Calculated properties

| Crystal | System | Method | Remark | Indium-115 quadrupolar coupling C_Q [MHz] |
|---|---|---|---|---|
| a-InGaZnO₄ obtained at a quenching rate of 270 K ps⁻¹ | In atom (bonded to 6 O; 3.46 Å from the defect) at an O vacancy holding one H (charge -1; as H on metal; the missing O was bonded to 2 In and 1 Ga; nearest metals In at 1.8 Å, Ga at 2.1 Å, In at 2.4 Å, In at 3.5 Å and Ga at 3.5 Å) | HSE06 on r2SCAN geometries | such values missed their lab check, which had only other elements; a learned potential made the glass; it may ionize in a larger cell; metals trap two of the electrons, and in HSE06 such forms are almost never as stable as charge +1; the sign means little, as η is near 1 | -208 |